Calculated properties

GGA-PBEsol run on MoCo3 [Pmmn] finished: mean density of states in a window of roughly ±0.2 eV centred on E_F = 0.918 states/eV per atom, spin polarization around the Fermi energy = -9.95 %, largest on-site spin moment = 0.672 μ_B
r²SCAN run on (110) InNi4Sb surface [Cmcm], 10.9 Å thick film finished: mean density of states in a window of roughly ±0.2 eV centred on E_F = 0.670 states/eV per atom
r²SCAN run on Ag4Zn5Al [P4/mmm], (110) surface, 7.9 Å film finished: mean density of states in a window of roughly ±0.2 eV centred on E_F = 0.313 states/eV per atom
GGA-PBEsol run on (0001) In2Cu3 surface [P-3m1], 5.4 Å thick film (remark: doubtful) finished: mean density of states in a window of roughly ±0.2 eV centred on E_F = 0.433 states/eV per atom
r²SCAN run on SrLa2 [I4/mmm], (110) surface, 13.2 Å film (remark: doubtful) finished: mean density of states in a window of roughly ±0.2 eV centred on E_F = 1.395 states/eV per atom
r²SCAN run on (001) Cu3AuPd surface [C2/c], 4.3 Å thick film finished: mean density of states in a window of roughly ±0.2 eV centred on E_F = 0.423 states/eV per atom
GGA-PBEsol run on CuMgAs [P3m1] finished: mean density of states in a window of roughly ±0.2 eV centred on E_F = 0.113 states/eV per atom, shear modulus (VRH average) = 21.63 GPa, aggregate Young's modulus Y (VRH) = 58.18 GPa, C11 = 144.2 GPa, C12 = 63.98 GPa, C13 = 20.74 GPa
HSE06 run on (110) GaV3C surface [Cmcm], 8.5 Å thick film finished: mean density of states in a window of roughly ±0.2 eV centred on E_F = 0.369 states/eV per atom
BEEF-vdW run on (110) Zn2NiCo surface [Fm-3m], 4.0 Å thick film finished: mean density of states in a window of roughly ±0.2 eV centred on E_F = 1.111 states/eV per atom, spin polarization around the Fermi energy = -59.27 %, largest on-site spin moment = 1.131 μ_B
GGA-PBEsol run on ZnHf4Mg [P4/mmm] finished: mean density of states in a window of roughly ±0.2 eV centred on E_F = 0.744 states/eV per atom, shear modulus (VRH average) = 47.36 GPa, aggregate Young's modulus Y (VRH) = 120.4 GPa, C11 = 173.7 GPa, C12 = 28.72 GPa, C13 = 75.72 GPa
HSE06 run on (001) Ga6VTi5 surface [Immm], 17.5 Å thick film finished: mean density of states in a window of roughly ±0.2 eV centred on E_F = 0.431 states/eV per atom
GGA-PBEsol run on ScCoBN [P4/nmm], (100) surface, 8.2 Å film finished: mean density of states in a window of roughly ±0.2 eV centred on E_F = 0.468 states/eV per atom
MGGAC run on YRhPdIn [F-43m] finished: mean density of states in a window of roughly ±0.2 eV centred on E_F = 0.654 states/eV per atom, mean Fermi velocity ⟨v_F⟩ = 4.950 10⁵ m/s
HSE12s run on (100) Zn2Pt2Ba surface [I4/mmm], 10.8 Å thick film (remark: doubtful) finished: mean density of states in a window of roughly ±0.2 eV centred on E_F = 0.236 states/eV per atom
HSE06 run on ScHfTi2Sb2 [I4mm], (100) surface, 5.9 Å film finished: mean density of states in a window of roughly ±0.2 eV centred on E_F = 0.920 states/eV per atom
HSE03 run on (001) Zn5CuHf6 surface [Immm], 20.7 Å thick film finished: mean density of states in a window of roughly ±0.2 eV centred on E_F = 0.555 states/eV per atom
r2SCAN+SOC run on La3RhAl3Sn2 [P-62m], (10-10) surface, 12.9 Å film finished: mean density of states in a window of roughly ±0.2 eV centred on E_F = 0.543 states/eV per atom
HSE06 run on Sc5CoAg4 [P4/mmm], (101) surface, 9.6 Å film finished: mean density of states in a window of roughly ±0.2 eV centred on E_F = 0.504 states/eV per atom, spin polarization around the Fermi energy = -10.57 %, largest on-site spin moment = 1.666 μ_B
r²SCAN run on Y3Ni2Si2 [Immm], (010) surface, 6.1 Å film finished: mean density of states in a window of roughly ±0.2 eV centred on E_F = 1.028 states/eV per atom
vdW-DF3-opt2 run on Ta2W, (001) film, about 10 Å thick finished: mean density of states in a window of roughly ±0.2 eV centred on E_F = 0.887 states/eV per atom
r2SCAN+SOC run on (10-10) SnPtY surface [P-62m], 19.3 Å thick film finished: mean density of states in a window of roughly ±0.2 eV centred on E_F = 0.409 states/eV per atom
r2SCAN+rVV10 run on (110) Al5Ni4Nb surface [P4/mmm], 8.1 Å thick film finished: mean density of states in a window of roughly ±0.2 eV centred on E_F = 0.567 states/eV per atom
HISS run on (11-20) Sc2TeSe surface [P-6m2], 3.9 Å thick film finished: mean density of states in a window of roughly ±0.2 eV centred on E_F = 0.584 states/eV per atom
HSE06 run on HfRuSi [Pnma], (100) surface, 15.9 Å film finished: mean density of states in a window of roughly ±0.2 eV centred on E_F = 0.341 states/eV per atom
LDA run on GaPtV [I4mm] finished: mean density of states in a window of roughly ±0.2 eV centred on E_F = 0.844 states/eV per atom, mean Fermi velocity ⟨v_F⟩ = 2.316 10⁵ m/s
r²SCAN run on NbTi5 [Amm2] finished: mean density of states in a window of roughly ±0.2 eV centred on E_F = 1.187 states/eV per atom
HSE06 run on (001) IrCa2Sr surface [Cmcm], 13.8 Å thick film finished: mean density of states in a window of roughly ±0.2 eV centred on E_F = 0.395 states/eV per atom
BLYP run on (001) MoNb2Ti4 surface [P-1], 18.1 Å thick film finished: mean density of states in a window of roughly ±0.2 eV centred on E_F = 1.428 states/eV per atom
GGA-PBEsol run on InHf2B2 [Cmmm] finished: mean density of states in a window of roughly ±0.2 eV centred on E_F = 0.299 states/eV per atom, shear modulus (VRH average) = 87.40 GPa, aggregate Young's modulus Y (VRH) = 213.1 GPa, Poisson's ratio (Voigt–Reuss–Hill average) = 0.219, polycrystalline P-wave velocity = 4.632 km/s, transverse sound velocity v_t of the polycrystalline aggregate = 2.777 km/s
HSE06 run on (001) WNb11 surface [Immm], 9.8 Å thick film finished: mean density of states in a window of roughly ±0.2 eV centred on E_F = 0.813 states/eV per atom
GGA-PBEsol run on Ru2TiSi, (110)-oriented film, thickness ≈ 15 Å finished: mean density of states in a window of roughly ±0.2 eV centred on E_F = 0.310 states/eV per atom
LDA run on (11-20) Co2RhMo surface [P3m1], 4.0 Å thick film finished: mean density of states in a window of roughly ±0.2 eV centred on E_F = 1.587 states/eV per atom, spin polarization around the Fermi energy = -41.26 %, largest on-site spin moment = 1.946 μ_B